DFT results

PBE run on CuInC2O6 (R-3) finished: V/N = 10.9 A^3/atom
PBEsol run on delafossite LuAgO2 (R-3m, No. 166) finished: V/N = 15.4 A^3/atom